Pd6Mn5Mg (space group No. 65) by r²SCAN -> maximum sphere-projected spin moment 4.14 μ_B
Ir2RhMn (space group No. 139) by r²SCAN -> maximum sphere-projected spin moment 3.57 μ_B
Ni6MnW (space group No. 123) by r²SCAN -> maximum sphere-projected spin moment 3.81 μ_B
Zn5CoSc6 (space group No. 65) by r²SCAN -> maximum sphere-projected spin moment 1.49 μ_B
Sr2GaRuO6 (space group Fm-3m) by r²SCAN -> maximum sphere-projected spin moment 1.52 μ_B
Zn3Mn4Mo2C3 (space group No. 15) by r²SCAN -> maximum sphere-projected spin moment 2.58 μ_B, stabilization energy of the best altermagnetic state over the best competing magnetic state -6.2 meV per magnetic atom
Ir9CoFe2 (space group No. 123) by r²SCAN -> maximum sphere-projected spin moment 3.24 μ_B
RuBaCl6 (space group No. 15) by r2SCAN+rVV10 -> maximum sphere-projected spin moment 1.29 μ_B, stabilization energy of the best altermagnetic state over the best competing magnetic state -8.6 meV per magnetic atom
MnVSi (space group No. 189) by r²SCAN -> maximum sphere-projected spin moment 2.54 μ_B
Ra2USe4 (space group Pbam) by r2SCAN+rVV10 -> maximum sphere-projected spin moment 2.01 μ_B, average spin splitting within 1 eV below the valence band maximum 0.001 eV, mean spin splitting ⟨ΔE_s⟩ of the empty bands (lowest 1 eV) 0.002 eV, stabilization energy of the best altermagnetic state over the best competing magnetic state 0.1 meV per magnetic atom
FeRb2F4 (space group No. 139) by r2SCAN+U -> maximum sphere-projected spin moment 3.44 μ_B
CuAg3Cs4F12 (space group No. 229) by r2SCAN+U -> maximum sphere-projected spin moment 1.13 μ_B
Ir2RuCo2 (space group No. 12) by r²SCAN -> maximum sphere-projected spin moment 1.80 μ_B
LuFe2O4 (space group C2/m) by r2SCAN+U -> maximum sphere-projected spin moment 3.63 μ_B
LaMoP2O8 (space group No. 164) by r2SCAN+U -> maximum sphere-projected spin moment 1.76 μ_B
ZrVF6 (space group Fm-3m) by r2SCAN+U -> maximum sphere-projected spin moment 2.26 μ_B
MgY14La (space group No. 38) by r²SCAN -> maximum sphere-projected spin moment 0.25 μ_B
NiO12S2 (space group No. 2) by r2SCAN+rVV10 -> maximum sphere-projected spin moment 0.54 μ_B
RuSnSr2O6 (space group No. 225) by r²SCAN -> maximum sphere-projected spin moment 1.08 μ_B
IrPbCl6 (space group No. 2) by r2SCAN+rVV10 -> maximum sphere-projected spin moment 0.48 μ_B, stabilization energy of the best altermagnetic state over the best competing magnetic state -11 meV per magnetic atom
NiRb3O3 (space group No. 12) by r2SCAN+U -> maximum sphere-projected spin moment 1.84 μ_B
Ni6OF11 (space group No. 8) by r2SCAN+U -> maximum sphere-projected spin moment 1.79 μ_B
ReCeRa2O6 (space group No. 225) by r2SCAN+U -> maximum sphere-projected spin moment 1.24 μ_B
PuLi2Rb3Br9 (space group No. 164) by r2SCAN+U -> maximum sphere-projected spin moment 4.03 μ_B